When O-vacancy defect near the interface between HfO₂ and Ge(001) (0.2 Å into the amorphous HfO2 from interface 2, the lower (001) face of Ge against HfO2, at a site bonded to 2 Ge + 1 Hf) is calculated with HSE (remark: one site in one model; one charge is only metastable; includes a wider rearrangement of the stack; this method missed its lab check), the thermodynamic charge-state transition energy (0/-2) measured from the valence band top of amorphous HfO₂ is 2.96 eV and the (0/-2) charge transition level below the CBM of amorphous HfO₂ is 2.59 eV.
When the vacancy-Sr pair (V_O–Sr_Hf) in HfZrO₄ in Pc (ordered alloy, ground-state structure in each charge state) is calculated with HSE (remark: not checked against measurements), the lowest principal value of the elastic dipole tensor for q = -2, EF = E_VBM (positive = expansive) is 9.4 eV, the intermediate principal value of the force dipole tensor (elastic dipole, positive for dilation of the crystal) in the -2 charge state, EF at the valence band top is 16.0 eV and the elastic dipole tensor, max. principal value (q = -2, EF at VBM, > 0 for expansion) is 20.4 eV.
We ran PBEsol (partly with r²SCAN force constants) + T-matrix and Boltzmann transport on a P interstitial defect (Pᵢ) in zinc blende AlAs in F4̄3m (charge state -1, free-carrier scattering neglected) (remark: the same calculation in r2SCAN missed its lab check on dopants that give free carriers; the defect's scattering is probably a little low; from a small supercell, whose images affect the defect strongly) and found that its 300 K lattice thermal conductivity at a defect density of 1E17 cm-3 is 70.3 W/m·K, its 300 K lattice thermal conductivity at a defect density of 1E18 cm-3 is 67.9 W/m·K, its lattice heat conductivity for 1 × 10¹⁹ defects per cubic centimeter at 300 K is 53.6 W/m·K, its lattice heat conductivity for 1 × 10²⁰ defects per cubic centimetre at 300 K is 24.5 W/m·K and its κ_lat(300 K) at a defect concentration of 1×10²¹ cm⁻³ is 8.19 W/m·K.
We ran HSE06 ΔSCF on an O atom (bonded to 1 Al at 1.78 Å, 1 Ga at 1.88 Å and 1 In at 2.23 Å; 2.0 Å from the defect's centre; 0.5 Å into the amorphous InGa3Zn2O8 from the interface) at an O vacancy (charge 0; 0.2 Å into the amorphous InGa3Zn2O8 from the interface) in a stack of amorphous Al2O3 on amorphous InGa3Zn2O8 (remark: atoms' shifts narrowly missed their lab check; one small model of the interface) and found that its O 1s core-level shift relative to the same atom in the defect-free structure is -0.50 eV.
We ran optB86b-vdW on a bilayer of MoSiGeN4 (N-Si-N-Mo-N-Ge-N from the bottom) in AbBcBbA AcCbCcA stacking (sites lettered from the bottom, anions in capitals) (remark: not checked against measurements) and found that its E_rel (reference: AbBcBbA BaAcAaB stacking) is 80.06 meV per unit cell, its perpendicular distance between facing atomic planes of neighbouring layers is 3.419 Å and its electrostatic potential step Δφ across the slab (vacuum above minus below) is -1039.6 mV.
We ran GGA-PBEsol on the band of the O-H stretch of OH bonded to Si (one mode per cell) at the reacting site after the step O-SiMe3* + MoO2Cl2 → O-MoO2Cl* + SiMe3Cl (earlier: SiMe3(NMe2) binds at O-H and loses NMe2 as HNMe2) on α-cristobalite SiO2(101) with 4.9 single silanols per nm² (1.6 nm² cell) (remark: the product may have lower forms) and found that its mean length of the bonds involved in the stretch is 0.970 Å.
When Sn-alloyed polar Pca2₁ Hf₀.₅Zr₀.₅O₂ with Sn on 6.25% of cation sites (film orientation (001), 0% biaxial strain, single quasi-random Hf₁₅Zr₁₅Sn₂O₆₄ supercell, lowest unconstrained path located for switching 32 formula units) is calculated with DFT-LDA (remark: not checked against measurements), the energy barrier for polarization reversal is 35.2 meV per formula unit.
We ran HSE06//r²SCAN+rVV10 on the removal of one surface atom as H2O(g) on hydroxylated, reconstructed SrO-terminated (001) surface of tetragonal SrTiO₃, with OH bridging two Sr and lattice OH, after adsorbing 5.0 HCl per nm² (1.21 nm² supercell) (remark: not checked against measurements; a rebuilt layer, which a real surface needn't reach; an upper bound) and found that its removal energy at the easiest site found, with any ligands taken from the surface is 0.64 eV.
When the band of the antisymmetric deformation of CH3 bonded to Si (2 modes per cell) at the reacting site after the step SiH3CH3(g) → SiH2CH3* + H* (at two bonded surface atoms (bare Ge and bare Ge)) on otherwise hydrogen-terminated Si(110) surface (1.3 nm² surface cell) is calculated with rev-vdW-DF2 (remark: not checked against measurements; the product may have lower forms), the integrated IR absorption intensity per cell, polarised along the surface normal is 0.9 km/mol.
When interstitial H near the interface of HfO2/SiO2 on Si(110) (1.8 Å into the amorphous SiO2 from interface 1, the upper (110) face of Si against SiO2, bonded to 1 O at charge +1, bonded to 1 Hf + 1 Si at charge -1) is calculated with HSE (remark: one site in one model; its depth differs with its charge; this method missed its lab check; includes rebonding), the ΔQ = (Σ mi ΔR_i²)^½ between charge states +1 and -1 is 7.9 amu^½ Å.
When a Si dangling bond (backed by two Si and one O) with As in place of the Si near the interface of SiO2 on Si0.75Ge0.25(001) strained to Si (0.8 Å from interface 2 on the Si₀.₇₅Ge₀.₂₅ side) is calculated with HSE (remark: one site in one model), the integrated spin density in charge state -1 is 1 μ_B, the shortest bond length of the As atom, to Si, charge state -1 is 2.343 Å, the Q(As) from IAO analysis, charge state -1 is -0.05 e and the largest atomic Hirshfeld spin population, on As, charge state -1 is 0.60 μ_B.
We ran HSE on the La-C pair (La_Zr–C_O) in monoclinic ZrO₂ in P2₁/c (charge 0, spin 1/2, on the O site with 4 Zr at a mean 2.21 Å, about C1 symmetry, nucleus: O with 1 C at 1.39 Å and 3 Zr at 2.23 to 2.45 Å, 1.39 Å from the atom with the most spin) and found that its isotropic hyperfine interaction with the oxygen-17 nucleus is -23.2 MHz, its anisotropic ¹⁷O hyperfine coupling constant b (A∥ = a + 2b) is -33.7 MHz, its electric quadrupole interaction constant eQV_zz/h of O-17 is -6.76 MHz, its η is 0.08, its spin-up minus spin-down electron count in the atom's Voronoi cell is 0.190 electrons and its s-projected spin magnetization within the atom's PAW sphere is 0.004 electrons.
We ran RPBE ΔSCF on r²SCAN+rVV10 geometries on a Cl atom (in Cl4Mo; bonded to Mo, and to 2 Ag of the surface) of the adsorbed product of the step MoCl5 → MoCl4* + Cl* on pristine silver (111) substrate (at a coverage of 0.87/nm²) (remark: not checked against measurements; may be in another magnetic state; the product may have lower forms) and found that its Cl 2p3/2 binding energy shift relative to Cl bonded to H in gas-phase HCl (work function of the adsorbate-free surface added) is -6.06 eV.
When a Zn atom (with a share of the trapped electrons; neighbours O at 1.91, 2.00 and 2.12 Å; nearest metal Zn at 2.48 Å; 3.45 Å from the defect) at interstitial H (charge -1; as a hydroxyl; nearest metals Zn at 2.4 Å, Ga at 2.4 Å, Zn at 2.5 Å, Zn at 2.6 Å and Ga at 2.6 Å) in amorphous phase of In-Ga-Zn-O with 1:3:6 cation stoichiometry is calculated with r²SCAN ΔSCF (remark: not checked against measurements; a learned potential made the glass; metals trap two of the electrons, and in HSE06 such forms are almost never as stable as charge +1; includes a lasting rearrangement of the glass; without the cell's charged background, about 0.2 eV higher per unit of positive charge), the Zn 2p core-level binding energy shift relative to the Zn average in the defect-free film is 0.19 eV.
When Ni(CH₂CHCH₂)₂ adsorbed on the Si-terminated (111) face of NiSi₂ after preadsorption of 5.2 CH₂CHCH₂ species per nm² (supercell area of 1.15 nm²) is calculated with rev-vdW-DF2 (remark: the surface itself rearranges; it may split as it lands; the layer has a lower arrangement that the search missed; the search may have missed a lower arrangement of the layer), the net QTAIM charge on the adsorbate is 0.01 e, the adsorbate-induced work function change is -0.10 eV and the wavenumber of the stiffest harmonic adsorbate mode is 3109 cm-1.
When a Co atom (in C12H10Co2O6; bonded to 5 C and Co, and to Al of the surface; one of 2 alike) of reacted dicobalt hexacarbonyl tert-butylacetylene (rearranged) on pristine aluminum (111) substrate (at a coverage of 0.91/nm²) is calculated with RPBE ΔSCF on r²SCAN+rVV10 geometries (remark: its lab check passed, but had no case like this; its calibration, in a metal, may not carry over; other products may be lower; less sure for a transition metal in a compound), the Co 2p3/2 core-level binding energy relative to EF (calibrated against one experimental peak) is 780.11 eV.